First-principles data

- platinum(111)/AlTi4N3(0001) junction: r²SCAN+rVV10 work of interfacial separation 6.49 J/m^2, shortest interatomic distance across the interface 2.40 Å, contact potential difference (CPD) 0.871 eV
- calcium chloride (100)/gallium arsenide (110) junction, fit 2: r²SCAN+rVV10 work of interfacial separation 0.403 J/m^2, shortest interatomic distance across the interface 2.32 Å, interface dipole 0.455 eV
- titanium disilicide (010) [Cmcm]/cubic boron nitride (100) junction, fit 2: r²SCAN+rVV10 (remark: this method failed a lab check: work of separation) work of interfacial separation 3.95 J/m^2
- trigonal germanium dioxide (10-10)/nickel phosphorus trisulfide (001) junction: r²SCAN+rVV10 work of interfacial separation 0.248 J/m^2, shortest interatomic distance across the interface 3.17 Å, interface dipole 0.0284 eV
- tantalum carbide (100)/tantalum diboride (10-12) junction: r²SCAN+rVV10 work of interfacial separation 3.52 J/m^2, shortest interatomic distance across the interface 2.13 Å, contact potential difference (CPD) -0.498 eV
- platinum(111)/niobium monoxide (110) junction, fit 3: r²SCAN+rVV10 work of interfacial separation 3.50 J/m^2, shortest interatomic distance across the interface 2.45 Å, contact potential difference (CPD) 3.29 eV
- vanadium aluminum carbide (10-10)/tetragonal germanium dioxide (100) junction: r²SCAN+rVV10 (remark: this method failed a lab check: work of separation) work of interfacial separation 2.19 J/m^2
- I41/amd TiO2(112) on I41/a SrWO4(001): r²SCAN+rVV10 work of interfacial separation 1.33 J/m^2, shortest interatomic distance across the interface 2.20 Å, interface dipole 1.26 eV
- gallium arsenide (111)A/MgAl2Se4(0001) junction, fit 2: r²SCAN+rVV10 work of interfacial separation 0.335 J/m^2, shortest interatomic distance across the interface 3.20 Å, interface dipole 0.593 eV
- zirconium disulfide (0001)/zirconium diselenide (0001) junction: r²SCAN+rVV10 work of interfacial separation 0.306 J/m^2, shortest interatomic distance across the interface 3.69 Å, interface dipole -0.00519 eV
- P63/mmc Sr(0001) on Fd-3m HfMo2(100): r²SCAN+rVV10 work of interfacial separation 2.11 J/m^2, shortest interatomic distance across the interface 3.21 Å, contact potential difference (CPD) -0.998 eV
- ruthenium dioxide (100)/sodium(100) junction, fit 4: r²SCAN+rVV10 work of interfacial separation 2.35 J/m^2, shortest interatomic distance across the interface 2.19 Å, contact potential difference (CPD) 3.07 eV
- platinum(111)/Nb3Si(100) junction: r²SCAN+rVV10 work of interfacial separation 5.64 J/m^2, shortest interatomic distance across the interface 2.30 Å, contact potential difference (CPD) 1.44 eV
- actinium dihydride (110)/lithium fluoride (100) junction: r²SCAN+rVV10 (remark: this method failed a lab check: work of separation) work of interfacial separation 0.455 J/m^2
- P-3m1 BaMg2P2(0001) on P3121 Se(10-10): r²SCAN+rVV10 work of interfacial separation 0.563 J/m^2, shortest interatomic distance across the interface 2.34 Å, interface dipole -0.904 eV
- rubidium fluoride (100)/magnesium silicon arsenide (001) junction: r²SCAN+rVV10 work of interfacial separation 0.144 J/m^2, shortest interatomic distance across the interface 2.95 Å, interface dipole -0.439 eV
- Pnma Sb2S3(100) on Fm-3m KBr(110): r²SCAN+rVV10 work of interfacial separation 0.237 J/m^2, shortest interatomic distance across the interface 3.05 Å, interface dipole 0.628 eV
- Ta(110) on Ta-ended Ta2N(0001) (ε-Fe2N structure): r²SCAN+rVV10 work of separation (WoS) 5.89 J/m^2, work of adhesion (lesser of the work of separation and twice the metal surface energy) 5.72 J/m^2, contact angle 0 °, interface spacing 2.35 Å
- calcium fluoride (111)/hexagonal silicon nitride (0001) junction: r²SCAN+rVV10 work of interfacial separation 1.92 J/m^2, shortest interatomic distance across the interface 1.70 Å, interface dipole -2.15 eV
- TiTc(100)/cubic germanium telluride (100) junction: r²SCAN+rVV10 (remark: this method failed a lab check: work of separation) work of interfacial separation 3.38 J/m^2
- P-3m1 CaI2(0001) on P42/mnm GeO2(101): r²SCAN+rVV10 work of interfacial separation 0.191 J/m^2, shortest interatomic distance across the interface 3.36 Å, interface dipole -0.0671 eV
- zinc telluride (110)/iron diselenide (010) junction: r²SCAN+rVV10 work of interfacial separation 0.369 J/m^2, shortest interatomic distance across the interface 2.50 Å, interface dipole -0.324 eV
- barium oxide (100)/Sr4As2O(001) junction: r²SCAN+rVV10 work of interfacial separation 0.604 J/m^2, shortest interatomic distance across the interface 2.45 Å, interface dipole -1.71 eV
- zinc fluoride (110)/silver indium telluride (001) junction, fit 2: r²SCAN+rVV10 work of interfacial separation 0.686 J/m^2, shortest interatomic distance across the interface 2.16 Å, interface dipole 0.206 eV